Computed values

Within r2SCAN meta-GGA, Ti$_{2}$TaMo$_{2}$ (No. 166) is found to have a mean Bader basin volume (Ti) of 10.9 Å³, a mean Bader basin volume (Ta) of 18.6 Å³ and a mean Bader basin volume (Mo) of 20.8 Å³. Within r2SCAN meta-GGA, Ca$_{2}$Pt$_{4}$Zn$_{3}$Al (No. 115) is found to have a plasma frequency of 4.50 eV, a rms Fermi velocity of 6.58 ×10⁵ m/s, a resistivity times mean free path of 17.0 ×10⁻¹⁶ Ω m², a lowest plasma frequency of 4.07 eV, a highest plasma frequency of 4.71 eV and a resistivity times mean free path along best axis of 15.4 ×10⁻¹⁶ Ω m². Nd$_{3}$B$_{2}$N$_{4}$ (No. 71) was studied in r2SCAN meta-GGA, where its field gradient Vzz (B) equals 2.31 ×10²¹ V/m², its field gradient's asymmetry (B) equals 0.09, its quadrupole coupling size (B) equals 2.27 MHz, its highest NQR line (B) equals 1.13 MHz, its field gradient Vzz (N) equals 2.76 ×10²¹ V/m² and its field gradient's asymmetry (N) equals 0.48. Sc2HfCo3 (P-3m1) was studied in r2SCAN meta-GGA, where its volume equals 16 Å³ per atom. Within r2SCAN meta-GGA, LaAg$_{9}$Zn$_{3}$ (No. 12) is found to have an elastic constant (C11) of 147 GPa, an elastic constant (C12) of 64.3 GPa, an elastic constant (C13) of 68.5 GPa, an elastic constant (C22) of 132 GPa, an elastic constant (C23) of 85.3 GPa and an elastic constant (C33) of 126 GPa. Within r2SCAN + SOC, C$_{6}$H$_{12}$N$_{2}$O$_{7}$Te (No. 2) is found to have a valence spin splitting of 0.00 meV, a valence spin splitting coefficient α of 0.00 eV Å, a conduction spin splitting of 0.00 meV and a conduction spin splitting coefficient α of 0.00 eV Å. Within r2SCAN+rVV10, Fr2PaOCl5 (I4mm) is found to have a distance to the next valence band of 0.07 eV. Within r2SCAN+rVV10, C13H14O6 (P-1) is found to have a nearest neighbours (H–O) of 1.01 Å, a nearest neighbours (C–H) of 1.08 Å, a nearest neighbours (C–O) of 1.21 Å and a nearest neighbours (C–C) of 1.39 Å.